| formula | space group | functional | plasma frequency ωp [eV] | rms electron group velocity at EF [×10⁵ m/s] | ρ0 × λ [×10⁻¹⁶ Ω m²] | lowest Drude plasma frequency [eV] | maximum Drude plasma frequency [eV] | resistivity–mean free path product along the best axis [×10⁻¹⁶ Ω m²] |
|---|---|---|---|---|---|---|---|---|
| Ba3Pt2Sn4 | C2/m | r2SCAN | 2.75 | 4.08 | 28.8 | 1.76 | 3.47 | 19.0 |